DFT results

formula  space group  method  bulk modulus [GPa]
Li13Cu4MgAl15Se7S25  P1  DFT-r2SCAN  53
BaLaWReN6  R3  DFT-r2SCAN  131
Pt5CuAs  P4/mmm  r²SCAN+rVV10  225
Li2Mg5In2O9  Cm  r²SCAN+rVV10  154
Co8Ir15Zn9  P3m1  DFT-r2SCAN  246
K4HgCdTe2  R-3m  r²SCAN+rVV10  18
Mg6VO8  I4/mmm  r²SCAN+U  149
Al2Si2B2O5N2(PO4)(OH)  P1  DFT-r2SCAN  45
BaPaTaO6  P312  DFT-r2SCAN  86
Li5V4B10F2  R-3m  DFT-r2SCAN  105
Ca2MoTc2O12  C2/c  DFT-r2SCAN  42
NiSe2O7  P-1  r²SCAN+U+rVV10  45
Hf3Si2  P4/mbm  DFT-r2SCAN  150
Hg2ZnBeS4  I-4  DFT-r2SCAN  72
Nd4Sm2O9  C2/m  DFT-r2SCAN  140
MgAs2O5  P-1  DFT-r2SCAN  45